We ran HSE06 on a complex of a tin-on-silicon substitution and a hydrogen interstitial defect in alpha-quartz silicon(IV) oxide (P3$_{2}$21, #154) (charge 0, spin 1/2, about C1 symmetry, nucleus: H with 1 O at 0.97 Å, part of the defect, 2.72 Å from the atom with the most spin) and found that its ¹H A-tensor principal component of least magnitude is -0.79 MHz, its intermediate-magnitude principal value of the ¹H hyperfine tensor is -1.93 MHz and its largest-magnitude principal value of the ¹H hyperfine tensor is 3.48 MHz. We ran ωB97M-V//r²SCAN+rVV10 with a CCSD(T) cluster correction on the reaction N-H* + BuCHCH2 → N-(BuCHCH2·H)* (BuCHCH2 = 1-hexene) on amorphous Si$_{3}$N$_{4}$ with 4.3 NH$_{2}$ and 4.3 NH per 100 Å² of surface (1.16 nm² cell) (remark: r2SCAN+rVV10 missed its lab check on barriers; its edge-sharing tetrahedra may be unusually reactive; one patch of a glass that a learned potential made; the slab has a lower form) and found that its apparent activation energy relative to the separated reactants is 1.73 eV.